{"compound": "Sc6PtSb2", "space_group": "P-62m, #189", "method": "DFT (r2SCAN)", "⟨q_Bader⟩(Sc) [e]": 1.35, "⟨q_Bader⟩(Pt) [e]": -3.58, "⟨q_Bader⟩(Sb) [e]": -2.27}
{"compound": "Sr3C3Te", "space_group": "P-6m2, #187", "method": "DFT (r2SCAN)", "⟨q_Bader⟩(Sr) [e]": 1.47, "⟨q_Bader⟩(C) [e]": -0.98, "⟨q_Bader⟩(Te) [e]": -1.45}